non-crystalline InGaZnO$_4$, O atom (bonded to 1 In, 1 Ga and 1 Zn; 3.01 Å from the defect) at an O vacancy holding one H (charge -1; as H on metal; the missing O was bonded to 2 In and 1 Ga; nearest metals In at 1.9 Å, In at 2.5 Å, Ga at 3.1 Å, Ga at 3.7 Å and Ga at 3.8 Å) / r2SCAN meta-GGA (remark: not checked against measurements; a learned potential made the glass; it may ionize in a larger cell; metals trap two of the electrons, and in HSE06 such forms are almost never as stable as charge +1; without the cell's charged background, about 0.2 eV higher per unit of positive charge; with the core hole its sign may differ) / initial-state O 1s binding-energy shift (relative to its element's mean in the defect-free film) -0.46 eV / initial-state O 1s binding-energy shift (relative to the same atom without the defect) 0.08 eV